DFT-LDA run on BeCN2 (space group No. 119) finished: lowest optical-branch frequency at the BZ center (negative for an imaginary mode) = 364.1 cm⁻¹, ε∞ (isotropic average) = 3.783, polarization-averaged long-wavelength refractive index = 1.945, ne − no = 0.721
r2SCAN meta-GGA run on Br6CdRhTl (space group No. 149) finished: lowest optical-branch frequency at the BZ center (negative for an imaginary mode) = 21.72 cm⁻¹